| Formula | Space group | System | Theory | Remark | Net p spin on the atom (in its PAW sphere) [electrons] |
|---|---|---|---|---|---|
| m-hafnium oxide | - | C–Zr defect pair (CO–ZrHf), charge +1, spin 1/2, on the O site with 3 Hf at a mean 2.08 Å, about C1 symmetry, nucleus: O with 2 Hf at 2.04 to 2.13 Å and 1 Zr at 2.10 Å, 2.74 Å from the atom with the most spin | HSE06 | - | 0.018 |
| monoclinic gallium oxide | - | S–vacancy defect pair (SO–VO), charge +1, spin 1/2, on the O site with 3 Ga at a mean 1.91 Å and the O site with 3 Ga at a mean 1.91 Å, about C1 symmetry, nucleus: O with 3 Ga at 1.84 to 1.95 Å, 1.85 Å from the atom with the most spin | HSE06 | this charge is never the stable one | 0.032 |
| θ-alumina | C2/m, monoclinic | vacancy–H defect pair (Va_Al–Hᵢ), charge +1, spin 3/2, on the Al site with 4 O at a mean 1.77 Å, about Cs symmetry, nucleus: O with 3 Al at 1.75 to 1.85 Å, 2.65 Å from the atom with the most spin, mean of 2 alike | HSE06 | - | 0.026 |